Simulation summary

Task: estimate the r²SCAN result for a neutral As interstitial in In3Al2P2As3 (space group Imm2) (periodic cell with 30 atoms).
Answer: largest atomic shift in the host crystal 1.290 Å

Q: What does GW (G₀W₀@r²SCAN) give for Bi incorporated on the As sublattice in CaGa2As2 (space group P63/mmc) (3.57% Bi substitution)?
A: The calculated largest energy gap near the Fermi level is 0.592 eV and the calculated energy gap between occupied and unoccupied states is 0.592 eV.

Q: What does r²SCAN give for CsBeF3 (space group P212121)?
A: The calculated band-gap energy is 7.66 eV.

Q: What does r²SCAN give for the (101) surface of Ba5Mg4In4 (space group C2/m) (4.7-Å-thick slab)?
A: The surface energy γ is 0.51 J/m^2.

Task: estimate the GGA-PBEsol result for a neutral Cs monovacancy in Cs2IrClBr5 (space group I4mm) (36-atom simulation cell, with respect to the elemental phases).
Answer: ΔE_f 4.55 eV

Task: estimate the GGA-PBEsol result for Cu incorporated on the Rh sublattice in HfRh2Zn (space group Fm-3m) (1 out of 16).
Answer: electronic density of states near the Fermi level (within about 0.4 eV) 0.374 states/eV per atom

Q: What does MACE-MPA-0 (machine-learned potential) give for Hf2Zr2C3 (space group P-1)?
A: The B_0 is 193 GPa.

Q: What does MS-PBEl give for S incorporated on the Te sublattice in Hf5Te4 (space group I4/m) (1 out of 12) (remark: doubtful: it includes the strain energy of another functional's geometry)?
A: The energy of substitution is -0.67 eV.

Task: estimate the MACE-MPA-0 (machine-learned potential) result for Ga substituting for Fe in Co2FeSi (space group Fm-3m) (1 in 8).
Answer: energy of substitution -0.06 eV

Task: estimate the GGA-PBEsol result for the (100) surface of α-V2O5 (8.8-Å-thick slab).
Answer: ionization potential (IP) 7.21 eV

Task: estimate the GGA-PBEsol result for AlIn2Ga3PAs5 (space group R3).
Answer: In3Ga3PAs5–Al3Ga3PAs5 mixing energy (R3 endmembers as reference) -0.879 meV/atom

Q: What does HISS give for Pb incorporated on the Ag sublattice in Pd5AgSi (space group P4/mmm) (1 out of 4)?
A: The electronic density of states near the Fermi level (within about 0.4 eV) is 0.261 states/eV per atom.

Q: What does GGA-PBEsol give for the (101) surface of RhSn2 (space group I4/mcm) (10.6 Å film)?
A: The work function φ is 4.44 eV.

Task: estimate the PET-OMAD-S (machine-learned potential) result for a neutral Si monovacancy in CaF2-type NiSi2 (24-atom host supercell, Si-rich regime).
Answer: ΔE_f 0.70 eV

Task: estimate the PET-MAD-S 1.6 (machine-learned potential) result for Nb4VIr5 (space group P4/mmm).
Answer: E_form -0.58 eV per atom

Task: estimate the GGA-PBEsol result for the (110) surface of ScIrBi (space group F-43m) (9.0-Å-thick slab).
Answer: work function φ 3.97 eV

Q: What does SevenNet-l3i5 (machine-learned potential) give for SrZn2AlGe (space group C2)?
A: The cell volume per atom is 20.7 Å³ per atom.

Q: What does AM05 give for the (10-10) surface of YNi2Ga (space group R-3m) (11.8-Å-thick slab)?
A: The work function φ is 3.25 eV.

Q: What does r²SCAN+rVV10 give for Ag substituting for Cu in CuCr2O4 (space group I41/amd) (1 in 4)?
A: The electronic density of states near the Fermi level (within about 0.4 eV) is 0.439 states/eV per atom, the spin polarization P close to the Fermi level is 99.68 %, the net μ_spin per cell is 20 μ_B and the maximum site-projected spin moment is 2.441 μ_B.

Task: estimate the GGA-PBEsol result for Cd4HgSeTe4 (space group Cm) (remark: doubtful: it relaxed to a cell whose proportions differ from the given one's by over 8%).
Answer: E_form -0.36 eV per atom

Task: estimate the r²SCAN result for Ce2Co3IrB4C2 (space group C222).
Answer: D_calc 8.745 g/cm^3, average distance from each atom to its closest neighbor 1.886 Å, cell length a 5.171 Å, b-axis length 10.17 Å, length of lattice vector c 5.175 Å and mean Ir–neighbor distance (4 nearest neighbors) 2.140 Å

Task: estimate the BEEF-vdW result for ZrNb3C4 (space group R-3m).
Answer: electronic density of states near the Fermi level (within about 0.4 eV) 0.346 states/eV per atom

Q: What does DFT-LDA give for the (110) surface of CdSnSb2 (space group I-42d) (13.8 Å film)?
A: The ionization potential (IP) is 4.66 eV.

Q: What does GAM give for a 2D sheet of Ge3S2I2 (space group C2/m) (1L nanosheet)?
A: The m_e* is 0.20 m0.

Task: estimate the HSE result for In incorporated on the Sc sublattice in Sc2TiSnN (space group P4/mmm) (1 out of 12).
Answer: electronic density of states near the Fermi level (within about 0.4 eV) 0.628 states/eV per atom

Task: estimate the GGA-PBEsol result for the (100) surface of Pb2HgS3 (space group C2/m) (18.0 Å film).
Answer: conduction band minimum below the vacuum level 4.02 eV

Task: estimate the r²SCAN result for the (100) surface of ordered HgSe0.2Te0.8 (space group I-4) (20.3-Å-thick slab).
Answer: ionization potential (IP) 5.24 eV

Task: estimate the MS1 result for Sc8Fe2InGa5 (space group I4/mmm).
Answer: calculated band-gap energy 0.00 eV

Task: estimate the HSE result for the (10-11) surface of RuCu2Al6 (space group P-3m1) (9.9-Å-thick slab).
Answer: electronic density of states near the Fermi level (within about 0.2 eV) 0.394 states/eV per atom

Q: What does r²SCAN give for the (010) surface of YSc2Hf3N6 (space group C2/m) (14.4-Å-thick slab)?
A: The electronic density of states near the Fermi level (within about 0.2 eV) is 0.324 states/eV per atom.

Task: estimate the OFR2 result for the (11-20) surface of Ni2SnSb (space group P-6m2) (5.9-Å-thick slab) (remark: doubtful: it includes the strain energy of another functional's geometry).
Answer: surface energy γ 1.29 J/m^2

Q: What does r²SCAN give for the (11-20) surface of In2Ga3PSb4 (space group R3m) (8.7 Å film)?
A: The ionization potential (IP) is 4.92 eV.